DFT results

Crystal	Symmetry	System	Method	Remark	Result	experimental value
trigonal Au6CoIn2Pd	P3m1, #156	-	AM05	not the ground state; doubtful	near-Fermi-level density of states (DOS, window half-width ≈ 0.2 eV) 0.749 states/eV per atom	-
rhombohedral PbS2Zn	R3m, #160	-	optB88-vdW	-	calculated electronic band gap 0.79 eV	-
orthorhombic GeSe2Sn	Pmn21, #31	(010) plane strained biaxially by -2.25%, remaining dimensions unchanged	rev-vdW-DF2	doubtful: the gap is so narrow that the bands may be crossed or inverted	calculated lowest direct bandgap 0.633 eV	-
monoclinic AlGa2InO6	Cm, #8	-	revPBE	-	m_e* 0.26 m0	-
monoclinic CGe3Si3Sn	Cm, #8	+1.5% equibiaxial strain in (100)	GFN1-xTB (tight binding)	-	cell volume per atom 20.9 Å³/atom	-
Zr6CN5	P2/m	+2.4% uniaxial strain along [100]	GGA-PBEsol	-	calculated electronic band gap 0.00 eV	-
orthorhombic Ga2SeTe	Fmmm, #69	-	GGA-PBE	-	formation energy from the elements -0.33 eV atom⁻¹	-
trigonal Cd5MgS6	P3m1, #156	-	GGA-PBEsol	-	calculated lowest direct bandgap 1.286 eV	-
hexagonal NbReS4	P-6m2, #187	at 6 GPa	rev-vdW-DF2	-	cell volume per atom 16.7 Å³/atom	-
Cd2HgTe3	I-4m2	-	Stillinger-Weber (force field)	-	lowest optical phonon frequency at Γ (imaginary shown as negative) 51.93 cm-1	-
B4 MgS	-	-	PET-OMat-S (machine-learned potential)	-	formation energy from the elements -1.43 eV atom⁻¹	MgS (Fm-3m): formation enthalpy -1.793 eV/atom (298.15 K)
tetragonal CoO4Tl6	P42/nmc, #137	-	r²SCAN	-	highest spin moment of any atom 2.590 Bohr magnetons	-
monoclinic GeO4Sn	P21, #4	-	r²SCAN	doubtful: it includes the strain energy of another functional's geometry	formation energy from the elements -1.61 eV atom⁻¹	-
orthorhombic AlN3Sc2	Immm, #71	(001) plane strained biaxially by +3%, remaining dimensions unchanged	GGA-PBEsol	doubtful	m_e* 0.32 m0	-
Sn2S3Se	Cm	at 1.5 GPa	DFT-LDA	-	directionally averaged hole effective mass (harmonic mean) 0.865 m0	-
monoclinic GeNiPt	Pm, #6	-	GGA-PBEsol	-	near-Fermi-level density of states (DOS, window half-width ≈ 0.4 eV) 0.296 states/eV per atom	-
orthorhombic As6Ga8PSb	Pmm2, #25	-1% equibiaxial strain in (001)	GGA-PBEsol	-	cell volume per atom 22.8 Å³/atom	-
orthorhombic KLiO6Ta2	Cmmm, #65	-	SevenNet-0 (machine-learned potential)	-	formation energy from the elements -2.65 eV atom⁻¹	-
hexagonal CHf	P63mc, #186	-1% equibiaxial strain in (0001)	GGA-PBE	without LO-TO splitting	top zone-centre optical mode 660 cm-1	-
monoclinic BaO12P4Sr	P2/m, #10	-	GGA-PBEsol	-	density 4.362 g/cm^3; average nearest-neighbor distance 1.812 angstrom; unit-cell edge length a 4.585 angstrom; cell parameter along the b axis 7.944 angstrom; unit-cell edge length c 5.652 angstrom; conventional unit cell angle β 90.13 deg	-
tetragonal B2NP	P-4m2, #115	(001) plane strained biaxially by -2.4%, remaining dimensions unchanged	GFN1-xTB (tight binding)	without LO-TO splitting	top zone-centre optical mode 938 cm-1	-
monoclinic GeSi4	Cm, #8	-	GGA-PBE	-	cell volume per atom 21.0 Å³/atom	-
tetragonal BMo	I41/amd, #141	-1.6% equibiaxial strain in (001)	DFT-LDA	-	calculated electronic band gap 0.00 eV	unstrained BMo (α, I41/amd): band gap 0 eV (metallic, no gap)
Fe2GeO4	Fd-3m	-	LAK	-	calculated electronic band gap 0.00 eV	optical gap 2.3 eV (spinel, single crystal, approximate, optical absorption edge)